First-principles data

formula & symmetry & theory & result \\
\hline
Sc$_{2}$Au$_{4}$Zn$_{3}$ & C2/m, No. 12 & r2SCAN & spectral reflectance R(λ) at 450 nm 47 %; spectral reflectance R(λ) at 550 nm 57 %; spectral reflectance R(λ) at 633 nm 62 %; spectral reflectance R(λ) at 650 nm 64 % \\
NbVAl & Pnma, No. 62 & r2SCAN & distance between the nearest vanadium and aluminum atoms 2.62 Å; distance between nearest niobium atoms 2.73 Å \\
Sr$_{4}$Al$_{6}$CrO$_{16}$ & I-4m2, No. 119 & r2SCAN & conduction-band effective mass parallel to the ab plane 11 mₑ; electron effective mass along the c axis 9.5 mₑ \\
TlFeTeO$_{6}$ & P-31c, No. 163 & r2SCAN+U & magnitude of the Fe spin magnetic moment with spin-orbit coupling 4.00 Bohr magnetons \\
InTi$_{2}$(PO$_{4}$)$_{3}$ & R-3c, No. 167 & r2SCAN+U & mean Bader effective charge Q$_{B}$ of In 0.94 e; mean Bader effective charge Q$_{B}$ of Ti 2.52 e; mean Bader effective charge Q$_{B}$ of P 3.91 e; mean Bader effective charge Q$_{B}$ of O -1.48 e \\
La$_{2}$Pd$_{5}$Pt & Pbam, No. 55 & r2SCAN & density of states at the Fermi energy 0.24 per eV per atom \\
cesium plutonyl chloride & C2/m, No. 12 & r2SCAN+rVV10 & electron DOS mass m$_{de}$ 10 mₑ; N$_{c}$ at 300 K 8.3e+20 per cm³; spacing of the two lowest conduction bands in the spin channel of the CBM 0.16 eV; energy separation to the opposite-spin conduction band minimum 0.32 eV; effective hole mass 3.4 mₑ; density-of-states mass m$_{d}$* for holes 2.3 mₑ \\
C$_{13}$H$_{14}$FNO$_{2}$S$_{2}$Si & P-1, No. 2 & r2SCAN+rVV10 & 2p-projected electron count per F site in the occupied bands 5.2; VBM-referenced center of mass of the occupied F 2p partial DOS -5.34 eV \\
Sr$_{3}$In$_{9}$Ga$_{2}$ & Immm, No. 71 & r2SCAN & colour parameter L* 84; colour parameter a* 0.00; CIELAB yellow-blue coordinate b* -2; colour coordinate C* (CIELAB) 3 \\
LuSi & Cmcm & r2SCAN & product of resistivity and electron mean free path along the least favourable axis 45.9 ×10⁻¹⁶ Ω m² \\
Mg3Cu7Si4 & C2/m & r2SCAN & real part of the dielectric constant at a wavelength of 633 nm -6.4; ε″(633 nm) 22 \\
YRuZn$_{4}$ & F-43m, No. 216 & r2SCAN & shear modulus 63.9 GPa; Young's modulus E 163 GPa; ν 0.28; mass density 8.11 g cm⁻³; bulk modulus B 122 GPa; A^U 0.00 \\
Ni$_{6}$IrPd & P4/mmm, No. 123 & r2SCAN & unscreened Drude plasma energy 5.84 eV; lowest principal unscreened plasma frequency 5.50 eV; LSPR quality factor −ε′/ε″ (λ = 633 nm) 0.58; solar absorptance α$_{s}$ (opaque) 27 %; light transmittance τ$_{v}$ of a 10 nm layer 17 %; spectral width of the hyperbolic regime 0.00 eV \\
BaSmCuS$_{3}$ & Cmcm, No. 63 & r2SCAN & Cu NQCC (absolute value) 7.92 MHz; frequency of the uppermost Cu NQR line 4.14 MHz \\
Hf$_{3}$RuN & Cmcm, No. 63 & r2SCAN & mean ε2 over 800–2500 nm (interband only, no Drude term) 34 \\
Hf$_{2}$MoIr & P4/mmm, No. 123 & r2SCAN & partial DOS of Hf 5d states at E$_{F}$ per eV and Hf atom 0.32; partial DOS of Mo 4d states at E$_{F}$ per eV and Mo atom 1.24; partial DOS of Ir 5d states at E$_{F}$ per eV and Ir atom 0.41 \\
Fr$_{2}$RbInI$_{6}$ & Fm-3m, No. 225 & r2SCAN+rVV10 & distance between the nearest indium and iodine atoms 2.90 Å; distance between the nearest rubidium and iodine atoms 3.37 Å; distance between the nearest francium and iodine atoms 4.44 Å \\
Cu$_{3}$Se$_{8}$ & R-3, No. 148 & r2SCAN & Im ε$_{inter}$ at ħω = 3 eV 8.9; Im ε$_{inter}$ at ħω = 5 eV 5.5 \\
AgCu$_{2}$CoF$_{8}$ & P1, No. 1 & r2SCAN+U+rVV10 & distance between the nearest copper and fluorine atoms 1.87 Å; distance between the nearest cobalt and fluorine atoms 2.02 Å; distance between the nearest silver and fluorine atoms 2.10 Å \\
Bi$_{2}$CuS$_{4}$ & Pnma, No. 62 & r2SCAN+rVV10 & distance between the nearest copper and sulfur atoms 2.15 Å; distance between the nearest bismuth and sulfur atoms 2.71 Å \\
MoO(HSO$_{4}$)(SO$_{4}$) & P2$_{1}$/c, No. 14 & r2SCAN+U+rVV10 & mean Bader effective charge Q$_{B}$ of Mo 2.67 e; mean Bader effective charge Q$_{B}$ of H 0.69 e; mean Bader effective charge Q$_{B}$ of S 4.09 e; mean Bader effective charge Q$_{B}$ of O -1.28 e \\
TiPt$_{5}$Al & P4/mmm, No. 123 & r2SCAN & density of states at the Fermi level with spin-orbit coupling 0.36 per eV per atom; cohesive energy including spin-orbit coupling 5.71 eV atom⁻¹ \\
CoCuGe & P4/nmm, No. 129 & r2SCAN & Cu NQCC (absolute value) 16.3 MHz; frequency of the uppermost Cu NQR line 8.15 MHz; EFG tensor eigenvalue V$_{zz}$ for Ge -4.70 ×10²¹ V/m²; Ge-site field-gradient asymmetry parameter 0.00; Ge NQCC (absolute value) 22.3 MHz; frequency of the uppermost Ge NQR line 3.71 MHz \\
LiScIn$_{4}$S$_{8}$ & R3m, No. 160 & r2SCAN & heat of formation -1.12 eV atom⁻¹ \\
Ta$_{2}$WTe$_{6}$ & C2/m, No. 12 & r2SCAN+rVV10 & 5d-projected electron count per Ta site in the occupied bands 4.1; Ta 5d-band center vs. E$_{F}$ (occupied states) -2.74 eV; 5d-projected electron count per W site in the occupied bands 5.2; W 5d-band center vs. E$_{F}$ (occupied states) -2.49 eV; 5s-projected electron count per Te site in the occupied bands 1.8; Te 5s-band center vs. E$_{F}$ (occupied states) -11.55 eV \\
ZrCoC & P-62m & r2SCAN & EFG tensor eigenvalue V$_{zz}$ for Zr -1.38 ×10²¹ V/m²; Zr-site field-gradient asymmetry parameter 0.72; Zr NQCC (absolute value) 5.89 MHz; frequency of the uppermost Zr NQR line 1.63 MHz; EFG tensor eigenvalue V$_{zz}$ for Co 0.26 ×10²¹ V/m²; Co-site field-gradient asymmetry parameter 0.98 \\
SrCI & C2/m, No. 12 & r2SCAN+rVV10 & 2p-projected electron count per C site in the occupied bands 3.3; 5p-projected electron count per I site in the occupied bands 5.7; VBM-referenced center of mass of the occupied I 5p partial DOS -0.91 eV \\
CrNbS4 & P2/m & r2SCAN+rVV10 & total magnetic moment per atom 0.00 μ_B/atom \\
CaCr2HfO6 & R3 & HSE06 & calculated smallest direct gap 4.66 eV; calculated E$_{g}$^SOC 4.58 eV \\
Ti$_{2}$In$_{2}$C & R-3m, No. 166 & r2SCAN & small-sphere absorption in water over the 400–700 nm range 12 μm²/μm³; small-sphere absorption in water over the 700–1350 nm range 4.3 μm²/μm³ \\
Zr$_{3}$Tc$_{2}$Al & P4/mmm, No. 123 & r2SCAN & density of states at the Fermi energy 0.45 per eV per atom \\
ScTiN$_{2}$ & R-3m, No. 166 & r2SCAN & unscreened Drude plasma energy 5.74 eV; lowest principal unscreened plasma frequency 5.62 eV; lowest plasmon energy 1.98 eV; energy width of the transparent range above the plasmon 0.00 eV; LSPR quality factor −ε′/ε″ (λ = 633 nm) 0.09; solar absorptance α$_{s}$ (opaque) 46 % \\